compound; space group; system; theory; mean atomic volume [Å³ per atom]
Ba₃HfTi₂O₉; Amm2, #38; uniaxially strained by -1.2% along [001]; r2SCAN meta-GGA; 13
HfZrSe4; P-3m1; -; PBE+D3(BJ); 24